| formula | case | functional | remark | C_Q (e²qQ/h) of ¹⁷O [MHz] |
|---|---|---|---|---|
| InGaZnO<sub>4</sub> in the amorphous phase | O atom (bonded to 2 In and 1 Zn; 3.69 Å from the defect) at an O vacancy (charge 0; the missing O was bonded to 1 In, 1 Ga and 1 Zn; nearest metals Ga at 1.7 Å, Zn at 1.8 Å, In at 2.4 Å, Zn at 3.2 Å and In at 3.4 Å) | LAK on r²SCAN geometries | such values missed their lab check; a learned potential made the glass | 4.78 |